| Crystal | Space group | Case | Theory | Remark | E_f [eV/atom] |
|---|---|---|---|---|---|
| tetragonal Pb2HgSeTe2 | I4/mmm | - | AM05 | doubtful: it includes the strain energy of another functional's geometry | -0.24 |
| Mn3Co4Pt | P-4m2 | - | PET-OMat-S (machine-learned potential) | - | -0.01 |
| monoclinic CuCo4Ni3 | C2/m | - | SevenNet-l3i5 (machine-learned potential) | - | -0.01 |
| trigonal Zn3Ga3Si2TaO14 | P321 | - | HSE06 | - | -2.18 |
| monoclinic ordered Mg0.125Cd0.125Hg0.5Zn0.25Te | Cm | - | PBEsol | - | -0.30 |
| orthorhombic BeTl2GeTe4 | Fmm2 | - | r2SCAN | - | -0.27 |
| orthorhombic Ag7Mg | Fmmm | - | PET-OMAD-S (machine-learned potential) | - | -0.08 |
| tetragonal Pb4Hf3RuO12 | P4/mmm | - | PBEsol | - | -2.22 |
| orthorhombic Nb3SnC | Cmcm | - | r2SCAN | - | -0.45 |
| trigonal PtCoCu2Al6 | P3m1 | - | GAM | - | -0.12 |
| Al5N2P2Bi | I-4m2 | - | PET-OMat-S (machine-learned potential) | - | -0.49 |
| orthorhombic Ca2MgSbBi | Cmc21 | - | PBEsol | - | -0.83 |
| monoclinic BiAs7S12 | Pm | - | rev-vdW-DF2 | doubtful: it includes the strain energy of another functional's geometry | -0.23 |
| ZnRuPd6 | P4/mmm | - | MACE-MPA-0 (machine-learned potential) | - | -0.08 |
| rhombohedral Zr6O3N | R32 | ordered R32 structure with 0% unlike-atom pairs | r2SCAN | - | -2.17 |
| Ta2Re2STe7 | P3m1 | - | r²SCAN+rVV10 | - | -0.22 |
| rhombohedral Ba6Ni5O15 | R32 | - | PBEsol | - | -1.84 |
| cubic Ag3TlZrS4 | P-43m | - | PBEsol | - | -0.59 |
| trigonal InSb4Se7 | P-3m1 | - | MS2 | doubtful: it includes the strain energy of another functional's geometry | -0.25 |
| tetragonal LaRu2In2B | P4/mmm | - | LDA | doubtful: it includes the strain energy of another functional's geometry | -0.36 |
| tetragonal MnCo2Al3 | P4/mmm | - | MS-B86bl | doubtful: it includes the strain energy of another functional's geometry | -0.52 |
| trigonal NaCuMnTeSe | P3m1 | - | PET-OMat-S (machine-learned potential) | - | -0.47 |
| rhombohedral KCdN3O6 | R3 | - | vdW-DF-cx | - | -0.88 |
| orthorhombic SrCaBeP2 | Cmc21 | - | r2SCAN | - | -1.08 |